DFT results

formula  symmetry  theory  remark  result
Au3ScO6  #2  DD-PBE0  -  calculated minimum direct energy gap 2.233 eV
IrPtAg2Al4  P4mm  hybrid DFT (HSE06)  -  volume per atom 15.2 Å3/atom
Fe2PuSi2  #139  DFT (LDA)  not the ground state  density of states N(E) averaged over approximately E_F ± 0.4 eV 2.082 states/eV per atom; maximum local spin moment 4.444 Bohr magnetons
In3CuSb2Se2  #115  PET-OMAD-S (machine-learned potential)  without LO-TO splitting  top zone-centre optical mode 193 cm^-1